{"formula": "Ge DB (O_3 back-bonds) with added F near the GeO2/Ge(111) interface", "case": "depth in a-GeO2 = 5.9 Å, relative to interface 2", "xc": "r2SCAN", "remark": "one site in one model; shallow levels aren't counted; a lower structure may be missing", "stable charge across the gap of Ge [e]": 0.00}